DFT results

Calculations on AlGaAsSb (Pm, #6) with rSCAN (remark: doubtful: it includes the strain energy of another functional's geometry) yield a ΔE_mix vs. P3m1 Ga2AsSb and P3m1 Al2AsSb of 4.119 meV per atom.